Calculated properties

1. tetragonal MoIr4Al3 (No. 123): LDA volume per atom 13.8 Å3/atom